Σ13 (431)/[-111] symmetric tilt CSL boundary in an fcc Ir bicrystal by DFT (PBEsol) (remark: the same calculation in r2SCAN missed its lab check) → σGB (grain boundary energy) 2.028 J m⁻²